Simulation summary

| Compound | Space group | Case | Method | Remark | Result |
|---|---|---|---|---|---|
| isolated neutral Si–Ga diatomic system | - | most stable electronic state found, E = 0 for the dissociated atoms | scalar-relativistic Hartree-Fock | not checked against measurements | interatomic potential energy U(r) at r = 0.2 Å 8284.2 eV; interatomic potential energy U(r) at r = 0.25 Å 5191.5 eV; interatomic potential energy U(r) at r = 0.3 Å 3397.7 eV; interatomic potential energy U(r) at r = 0.35 Å 2291.0 eV; interatomic potential energy U(r) at r = 0.4 Å 1594.8 eV; interatomic potential energy U(r) at r = 0.45 Å 1149.8 eV |
| vapor-phase ligand metathesis of GeH$_4$ with Al(CH$_3$)$_3$ giving GeH$_3$CH$_3$ and AlH(CH$_3$)$_2$ | - | - | transition-state theory with Eckart tunneling on ωB97M-V//ωB97X-D3(BJ) | not checked against measurements | log10 of the reaction efficiency k/k$_{coll}$ at 100 °C in the high-pressure limit -20.8; log10 of the reaction efficiency k/k$_{coll}$ at 200 °C in the high-pressure limit -17.3; log10 of the reaction efficiency k/k$_{coll}$ at 300 °C in the high-pressure limit -15.0; log10 of the reaction efficiency k/k$_{coll}$ at 400 °C in the high-pressure limit -13.3 |
| bare Pt(111) surface | - | one impact of a neutral 6.8 eV Xe atom, projectile launched 30° from the normal, aimed to miss one top-layer platinum atom by 1.18 Å and another by 1.58 Å, 0 K substrate | r2SCAN molecular dynamics | one trajectory, not a mean | largest depth attained by Xe along the inward normal from the uppermost host atom (negative above it) -1.77 Å; nearest approach of the impinging particle to any platinum atom 2.13 Å; peak recoil kinetic energy of any single Pt atom in the slab 2.16 eV |
| Ta | Im-3m | N migration by the interstitial mechanism, path: the lowest for long-range travel | r²SCAN | the same calculation in PBEsol missed its lab check | migration volume ΔV$_m$ = ∂E$_m$/∂P 2.6 Å³; rate of change of the diffusion barrier with equibiaxial tensile strain in the (110) plane, lowest value over orientations -46 meV/%; dE_m/dε for in-plane biaxial strain, (110) plane (ε > 0 in tension, max. over orientations) -2 meV/%; lower limit over orientations of the slope of hopping barrier versus tensile strain, uniaxial loading along [100] -28 meV/%; largest (most positive) strain coefficient of the migration energy among orientations, under uniaxial tension along [100] 31 meV/% |
| amorphous Si$_3$N$_4$ functionalized with NH$_2$ (4.3/nm²) and NH (4.3/nm²) | - | etch step (*N)3Si(NH2) + HF(g) → (*N)2SiF(NH2) + *NH (HF breaking the Si-N back bond), scission of the 1.77 Å bond at the Si with starting Si-N bonds of 1.72, 1.75, 1.77 and 1.77 Å, in-plane cell area 1.16 nm² | HSE06-D3(BJ)//r2SCAN+rVV10 | one patch of a glass that a learned potential made; one site of one small amorphous model; the saddle covers only a later part of the step; the surface is metastable, as it has a lower form | calculated gap between the highest occupied and lowest unoccupied levels of the thin slab at the TS, including surface states 4.56 eV |
| wurtzite GaN | P6$_3$mc, #186 | P interstitial (P$_\text{i}$), optimal growth conditions for doping, P at -0.78 eV on a chemical-potential scale where the pure element is 0 | r2SCAN with HSE06 band edges | a lower state may be missing; not checked against measurements | formation energy in the +1 charge state with the Fermi level at the valence band maximum 5.76 eV; formation energy in the 0 charge state with the Fermi level at the valence band maximum 7.43 eV; formation energy in the -1 charge state with the Fermi level at the valence band maximum 10.32 eV; formation energy for E$_F$ in the middle of the band gap 7.37 eV |
| gas-phase reaction As(OtBu)3 → As(OtBu)2 + OtBu | - | - | a collision-limit estimate on ωB97M-V//PBE0-D3(BJ) | not checked against measurements | upper-bound log10 k(p→∞) at 200 °C, with k in s⁻¹ -14.9; upper-bound log10 k(p→∞) at 300 °C, with k in s⁻¹ -8.7; upper-bound log10 k(p→∞) at 400 °C, with k in s⁻¹ -4.3 |
| aqueous reaction of H$_3$PO$_4$ with Si(NH$_2$)F$_2$–N(SiH$_3$)$_2$ (a molecular model of silicon nitride) to cleave the Si–N linkage | - | 3 added explicit waters, c(etchant) = 1 mol/L, along the associative path | ωB97M-V/SMD//B3LYP-D4 | this method missed its lab check | electronic energy of the reactant complex relative to the isolated reactants -35.0 kJ/mol; electronic energy change from the isolated reactants to the first TS (silicon–oxygen bond formation and hydrogen transfer) -35.5 kJ/mol; electronic energy of the first intermediate (adduct) relative to the separated reactants -47.3 kJ/mol; ΔE(TS2, 2 H transfers) relative to separated reactants -44.4 kJ/mol; electronic energy change on forming the second intermediate (an adduct) from the isolated reactants -100.7 kJ/mol; electronic energy change from the separated reactants to the third transition state, in which a new Si–O bond is formed -84.9 kJ/mol |
| amorphous SiO$_2$ with 4.1 OH/nm² | - | reaction [C6H4N3]* + RuO4 → [C6H4N3]O2RuO2* at a full inhibitor layer of benzotriazole (bound by benzotriazole + OH* → C6H4N3* + H2O; 2.1 per nm²), 1.45 nm² surface unit cell, gas-phase pressure of 10 Pa | transition-state theory on HSE06-D3(BJ)//r2SCAN+rVV10 | not checked against measurements; one patch of a glass that a learned potential made; the slab has a lower form; with estimated vibrations | Arrhenius activation energy of the surface reaction starting from the adsorbed state at 250 °C 0.69 eV; log10 of the surface reaction rate constant relative to the adsorbed state, k in s⁻¹, T = 250 °C 5.4; log10 of the reverse rate constant in s⁻¹ at 250 °C -4.2; log10(r$_{fwd}$ / s⁻¹) per site at 250 °C, reverse reaction neglected -0.2 |
| non-crystalline In-Ga oxide of metal composition In:Ga = 1:5 | - | Ga atom (bonded to 5 O; to 4 O without the defect; 3.32 Å from the defect) at an O vacancy holding one H (charge +1; as H on metal; the missing O was bonded to 3 Ga; nearest metals Ga at 2.0 Å, Ga at 2.2 Å, Ga at 2.7 Å, Ga at 3.0 Å and Ga at 3.3 Å) | r²SCAN | such values missed their lab check; a learned potential made the glass; includes a lasting rearrangement of the glass | ⁷¹Ga quadrupolar coupling constant C_Q 13.4 MHz; quadrupolar asymmetry parameter η$_Q$ 0.85 |
| InGaZnO$_4$ in the amorphous phase | - | In atom (bonded to 6 O; 3.47 Å from the defect) at interstitial H (charge -1; as H on metal; nearest metals Zn at 1.7 Å, In at 2.1 Å, Zn at 2.9 Å, Ga at 3.0 Å and In at 3.2 Å) | r²SCAN | such values missed their lab check, which had only other elements; a learned potential made the glass; usually not the lowest form at this charge; includes a lasting rearrangement of the glass | ¹¹⁵In quadrupolar coupling constant C_Q -125 MHz; quadrupolar asymmetry parameter η$_Q$ 0.31 |
| Sn(C$_{14}$H$_{22}$N$_2$) as a crystalline solid | - | molecular crystal, space group Cmcm, 2 formula units per primitive cell | PBE0-D4//rev-vdW-DF2 | the same calculation in rev-vdW-DF2 missed its lab check on differences between like compounds; melting and decomposition are ignored; this method overstates metal-organics' vapor pressures, on average over tenfold | log10 vapour pressure (Pa) at 25 °C -4.4; log10 vapour pressure (Pa) at 100 °C -0.4; log10 vapour pressure (Pa) at 150 °C 1.4; log10 vapour pressure (Pa) at 200 °C 2.9; temperature giving 1 Torr saturation vapor pressure over the solid 445 K |
| HfZrO4 | P-1 | Cr on Zr's site, an ordered alloy, with the pure elements as reservoirs | r2SCAN with HSE06 band edges | not checked against measurements | formation energy for E$_F$ in the middle of the band gap 5.28 eV; ground-state defect charge for E$_F$ − E$_V$ = E$_g$/2 -1 e |
| hydrogenated amorphous silicon carbon nitride (SiCN:H) with 21 at.% H (model composition Si$_{46}$N$_{32}$C$_{26}$H$_{28}$) | - | one NH3 molecule, diffusion-path bottleneck for a single cell, surrounding ring of 11 Si, 5 C and 6 N, nearest atom of the undisturbed glass 1.79 Å from the centre, closest gas–glass pair H–N at 1.85 Å, evaluated at the transition state | r2SCAN+rVV10 | the glass is a bond-switching model; for the intact gas, which may also react with the glass | 7th highest harmonic frequency of the guest (host atoms fixed) 430 cm^-1; 8th highest harmonic frequency of the guest (host atoms fixed) 390 cm^-1; 9th highest harmonic frequency of the guest (host atoms fixed) 320 cm^-1; 10th highest harmonic frequency of the guest (host atoms fixed) 250 cm^-1; 11th highest harmonic frequency of the guest (host atoms fixed) 140 cm^-1 |
| amorphous Al2O3 with 7.2 OH per nm² | - | reaction [C6H6N]* + MoO2Br2 → Br* + [C6H6N]MoO2Br at a full inhibitor layer of aniline (bound by aniline + OH* → C6H6N* + H2O; 4.5 per nm²), 1.11 nm² cell | rev-vdW-DF2//r2SCAN+rVV10 | not checked against measurements; from a constrained structure, not a true saddle; one patch of a glass that a learned potential made; the slab has a lower form; the top may be a constrained point on the way into the layer | ΔE‡ relative to the separated reactants 1.37 eV |
| shorted metal-ferroelectric-metal structure of Pca2_1 Hf$_{0.5}$Zr$_{0.5}$O$_2$(111) with Ru(0001) as top and bottom electrodes | - | 6 cation planes thick, ordered alloy, hcp Ru strained to fit the film, abrupt single-domain model, polarization counted from cubic fluorite, polarized from bottom to top, with one added H atom just under cation plane 2 from the bottom (by its place in the cubic fluorite), one per 45 Å², neutral cell, planes counted from the interface that the polarization points away from | r2SCAN+rVV10 | not checked against measurements | cation ⟨q$_{Bader}$⟩ in cation layer 1 2.53 e; cation ⟨q$_{Bader}$⟩ in cation layer 2 2.67 e; cation ⟨q$_{Bader}$⟩ in cation layer 3 2.67 e; cation ⟨q$_{Bader}$⟩ in cation layer 4 2.67 e; cation ⟨q$_{Bader}$⟩ in cation layer 5 2.67 e; cation ⟨q$_{Bader}$⟩ in cation layer 6 2.51 e |
| aqueous cleavage of the Si-Si bond of SiH3-SiH3 (a cluster model of silicon) by HF with H3O⁺ | - | 3 additional explicit water molecules, 1 M preassociated etchant, direct pathway without adduct formation | B3LYP-D4/C-PCM | this method missed its lab check | Gibbs energy change at 25 °C on going from the structure at the foot of the ωB97M-V barrier to the one at its top 153.8 kJ/mol |
| the reaction ZnCl* + H* → Zn* + HCl* on Rh(111) | - | - | optB88-vdW//rev-vdW-DF2 | this method puts whole depositions too far uphill | ΔE$_r$ (each adsorbed species calculated separately) 1.27 eV |
| Fe | Im$\bar{3}$m, #229 | mixed edge-screw dislocation with b = 1/2⟨111⟩ and its line at 71° to the Burgers vector, b ∥ ⟨111⟩ with b = 1/2⟨111⟩, ξ ∥ ⟨111⟩, (110) glide plane, periodic array of dipoles with cores spaced 21 Å | RPBE | not checked against measurements | (ΔV/V$_{bulk}$)_min of the atomic Voronoi cells at the core -4.4 %; maximum change in atomic Voronoi volume relative to bulk at the dislocation core 13.8 %; w$_{edge}$ (25–75% of the edge slip) 5.3 Å |
| CH$_3$C(CH)CH$_2$(a) → CH$_3$C(CH)CH(a) + H(a) on IrAl(110)-Al/Ir | - | - | harmonic transition-state theory on optB88-vdW//rev-vdW-DF2 | the same calculation in rev-vdW-DF2 missed its lab check on barriers | log₁₀ of the forward rate constant k$_f$ (s⁻¹) at 200 °C 9.3; log₁₀ of the forward rate constant k$_f$ (s⁻¹) at 300 °C 10.1; log₁₀ of the forward rate constant k$_f$ (s⁻¹) at 400 °C 10.7; base-10 logarithm of the per-site reverse rate constant in s⁻¹ at 300 °C and unit coverages 5.8 |
| NbP | I4$_1$md, #109 | shear displacement by [1$\bar{1}$0] across the (112) plane, d = 1.82 Å between the atomic planes on either side of the cut | r²SCAN | - | magnitude of the slip displacement vector 4.724 Å |
| clean MgO(100) | - | Si atom (in H9NSi3; bonded to 2 H and N, and to O of the surface) of reacted trisilylamine (rearranged), adsorbed at a surface density of 0.71 × 10¹⁴ per cm² | PBEsol ΔSCF on r2SCAN+rVV10 geometries | its lab check passed, but had no case like this; other products may be lower | Si 2p3/2 core ionization energy (relative to the vacuum level of the surface with no adsorbate, calibrated using one experimental peak) 105.60 eV |
| amorphous indium gallium zinc oxide with an atomic ratio of In:Ga:Zn = 1:3:6 | - | O atom (bonded to 1 In, 1 Ga and 1 Zn at 1.82 to 2.16 Å), sample 1, generated by quenching, no defect introduced | r²SCAN | such values missed their lab check; a learned potential made the glass | ¹⁷O QCC (C_Q) 4.23 MHz; quadrupolar asymmetry parameter η$_Q$ 0.82 |
| wurtzite AlN | P63mc | O on N's site next to a vacancy of Al, charge +1, spin 3/2, about Cs symmetry, nucleus: Al with 4 N at 1.87 to 1.88 Å, 1.88 Å from the atom with the most spin, mean of 2 alike, the lower in isotropic coupling's size of 2 such | PBEsol on HSE06 geometries | a state with opposed spins is lower; the ground state is unsure; the isotropic part lacks core polarization | isotropic ²⁷Al HFCC -8.20 MHz; ²⁷Al dipolar hyperfine coupling b (A$_∥$ = a$_{iso}$ + 2b) 0.35 MHz |
| the gas-phase dissociative electron attachment e⁻ + SnH3Me → SnH3 + CH3⁻ | - | - | r2SCAN-D4//ωB97X-D3(BJ) | not checked against measurements | thermochemical reaction threshold ΔE(0 K) 2.79 eV |
| CH$_3$ on Al/Ni-terminated NiAl(110) with preadsorbed Cp (2.4 nm⁻²) | - | 1.64 nm² surface supercell | rev-vdW-DF2 | this method missed its lab check on clean surfaces; the search may have missed a lower arrangement of the layer | adsorption energy, with more negative values meaning stronger binding -1.57 eV |
| free-standing HfO$_2$ slab (parent phase: polar orthorhombic Pca21, orientation: (111), cation layers: 2) | - | polar along c, each face carrying 4 H$_2$O per 45 Å² cell, with 1 H⁺ fewer on the positive face and 1 more on the negative face | r2SCAN+rVV10 | not checked against measurements | cation interlayer distance d_1,2, counted from the positive polar face 2.934 Å |
| wurtzite AlN with Zn on 16.7% of the cation sites and Ti on 16.7% of the cation sites | - | (0001) film at -1% biaxial strain, one quasi-random Al32Zn8Ti8N48 cell, single domain | GGA-PBEsol | the same calculation in r2SCAN+rVV10 missed its lab check | piezoelectric modulus d$_{33}$,f of a laterally clamped film along the surface normal 4.69 pm/V |
| bilayer 3R-MoSe$_2$ with stacking sequence AbA-BcB from bottom to top | - | stacking written from the bottom layer up, anion sites capitalized, field D/ε0 applied normal to the layers, positive toward the top, no relaxation in the field, top vacuum referenced to bottom vacuum after subtracting the applied potential ramp | rev-vdW-DF2 | not checked against measurements | step in electrostatic potential at an applied E-field of -2 V nm⁻¹ -2330.2 mV; step in electrostatic potential at an applied E-field of -1 V nm⁻¹ -1192.2 mV; step in electrostatic potential at an applied E-field of -0.4 V nm⁻¹ -509.6 mV; step in electrostatic potential at an applied E-field of 0 V nm⁻¹ -54.5 mV; step in electrostatic potential at an applied E-field of 0.4 V nm⁻¹ 400.7 mV; step in electrostatic potential at an applied E-field of 1 V nm⁻¹ 1083.0 mV |
| amorphous TiO2 with 4.1 OH per nm² | - | reaction Ru(tmm)(CO)3 → Ru(tmm)(CO)2* + CO (Ru(tmm)(CO)3 = tricarbonyl(trimethylenemethane)ruthenium) at a full inhibitor layer of butylphosphonic acid (bound by BuPO3H2 + OH* → PC4H10O3* + H2O; 3.4 per nm²), 1.46 nm² cell | r2SCAN+rVV10 | not checked against measurements; one patch of a glass that a learned potential made | ΔE‡ relative to the separated reactants 1.79 eV; reaction barrier from the adsorbed state 2.52 eV; change in transition-state energy on inhibition, inhibited minus uninhibited, most favourable site on each surface 0.81 eV; ΔE, separated reactants → adsorbed products 1.23 eV; ΔE, separated reactants → separated products 1.39 eV |
| precursor complex for the gas-phase MoCl$_4$ + SiH$_2$ → Mo(SiH$_2$Cl)Cl$_3$ insertion | - | triplet state | ωB97M-V//ωB97X-D3(BJ) | not checked against measurements | ΔH(298 K) relative to separated reactants -99.6 kJ/mol |
| heterostructure of SiO$_2$ on 4H-SiC with (1$\bar{1}$00) substrate orientation | - | Si atom (bonded to 1 O at 1.64 Å and 3 C at 1.85 to 1.91 Å; 1.8 Å from the defect's centre; 0.1 Å into the 4H-SiC from the interface) at a C dangling bond (backed by three Si) (charge 0; spin moment 1 μB; 0.4 Å into the 4H-SiC from the interface) in a stack | HSE06 ΔSCF | atoms' shifts narrowly missed their lab check; one small model of the interface; the mean of any spin-split line; the frozen core made Si's shifts 12% too large in test molecules | Si 2p chemical shift relative to the same atom in the absence of the defect -0.05 eV |